First-principles data

crystal & system & theory & remark & result \\
\hline
Hf(NEtMe)4 adsorbed on hydroxylated hexagonal La2O3(0001), with 10.0 OH per nm² & coverage 0.83 per nm², intact & rev-vdW-DF2//r²SCAN+rVV10 & not checked against measurements; one of several forms of this termination; the surface is metastable, as it has a lower form; a bond of the surface opens & adsorbate binding energy E$_b$ (more negative = stronger binding) -1.50 eV \\
BF3 adsorbed on Ir(111) & - & optB88-vdW//rev-vdW-DF2 & the same calculation in rev-vdW-DF2 missed its lab check & adsorption energy ΔE$_{ads}$ (exothermic negative) -0.27 eV; E$_{form}$ (ref. HF(g), BH$_3$(g), H$_2$(g)) -4.50 eV \\
EtSH adsorbed on bare monoclinic HfO2(-111) & coverage 0.76 per nm², intact & RPBE-D3//r²SCAN+rVV10 & not checked against measurements; at best metastable, as a reacted form is lower in r2SCAN+rVV10 & adsorbate binding energy E$_b$ (more negative = stronger binding) -1.00 eV \\
GeH$_4$ on unpassivated amorphous InGaZnO$_4$ & coverage 0.86 per nm², intact & r²SCAN+rVV10 & not checked against measurements; one small patch, and a learned potential made the glass & adsorbate binding energy E$_b$ (more negative = stronger binding) -0.64 eV \\
thiophene adsorbed on bare α-Al2O3(0001) & coverage 0.73 per nm², intact & ωB97M-V//r²SCAN+rVV10 & not checked against measurements & adsorbate binding energy E$_b$ (more negative = stronger binding) -1.11 eV \\
SiBrCl3 adsorbed on Si-terminated ZrSi2(021) (axes c < a < b) & - & rev-vdW-DF2 & this method missed its lab check & adsorption energy ΔE$_{ads}$ (exothermic negative) -0.40 eV; formation energy referenced to gas-phase HCl, SiH$_4$, HBr and H$_2$ -3.51 eV \\
2-butyne adsorbed on α-cristobalite SiO2(101) with 4.9 single silanols per nm² & coverage 0.61 per nm², intact & HSE06-D3//r²SCAN+rVV10 & the same calculation in r2SCAN+rVV10 missed its lab check & adsorbate binding energy E$_b$ (more negative = stronger binding) -0.63 eV \\
Ru(0001) with adsorbed BH$_3$ and no other surface species or termination layer & coverage 0.99 per nm², intact & RPBE & the same calculation in r2SCAN+rVV10 missed its lab check; counts from the monomer, though the vapour can be largely dimers & adsorbate binding energy E$_b$ (more negative = stronger binding) -2.45 eV \\
trisilylamine adsorbed on bare rutile SnO2(110) & coverage 0.78 per nm², intact & HSE06-D3//r²SCAN+rVV10 & not checked against measurements; depends on the slab's thickness; at best metastable, as a reacted form is lower in r2SCAN+rVV10 & adsorbate binding energy E$_b$ (more negative = stronger binding) -1.97 eV \\
HfCp(NMe2)3 adsorbed on fluorinated β-Ga2O3(010), with 2.9 terminal F and 8.7 bridging F per nm² & coverage 0.73 per nm², intact & rev-vdW-DF2//r²SCAN+rVV10 & not checked against measurements; the surface is metastable, as it has a lower form & adsorbate binding energy E$_b$ (more negative = stronger binding) -2.75 eV \\
HCl on Cu(111) & - & rev-vdW-DF2 & this method missed its lab check & adsorption energy ΔE$_{ads}$ (exothermic negative) -0.19 eV \\
GaEt3 adsorbed on Si0.5Ge0.5(100), with OH on each dimer's Si and H on its Ge, on alternate sides of the row & coverage 0.82 per nm², intact & RPBE-D3//r²SCAN+rVV10 & not checked against measurements; one random arrangement of the alloy & adsorbate binding energy E$_b$ (more negative = stronger binding) -0.90 eV \\
Al(Me-amd)Cl$_2$ on IrAl(110) terminated by both Al and Ir & Me-amd: N,N'-dimethylacetamidinate & RPBE//rev-vdW-DF2 & the same calculation in rev-vdW-DF2 missed its lab check & adsorption energy ΔE$_{ads}$ (exothermic negative) -0.21 eV; formation energy referenced to solid Al and gas-phase CH$_4$, NH$_3$, HCl and H$_2$ 1.79 eV \\
RhCl3 adsorbed on Si-terminated MnP-type RhSi(011) (axes b < a < c) precovered with 3.8 N(CH3)2 per nm² & 1.58 nm² cell & rev-vdW-DF2 & this method missed its lab check on clean surfaces; the layer rearranges into a higher form than its reference, and a lower one may exist; an adsorbed state may be short-lived; it may split as it lands & adsorption energy ΔE$_{ads}$ (exothermic negative) -4.40 eV; adsorption energy difference from the bare surface (positive if weaker) 0.39 eV \\
HfCp2Me2 adsorbed on hydroxylated anatase TiO2(001), with 4.7 terminal OH per nm² & coverage 0.78 per nm², intact & ωB97M-V//r²SCAN+rVV10 & not checked against measurements; the real surface's reconstruction is left out & adsorbate binding energy E$_b$ (more negative = stronger binding) -0.90 eV \\
Si$_3$H$_8$(ads) on Si-terminated TiSi$_2$(111), C54 phase & - & r²SCAN+rVV10//rev-vdW-DF2 & the same calculation in rev-vdW-DF2 missed its lab check; some starts fell apart, so it may be short-lived & adsorption energy ΔE$_{ads}$ (exothermic negative) -0.82 eV; energy of formation from SiH$_4$(g) and H$_2$(g) -0.64 eV \\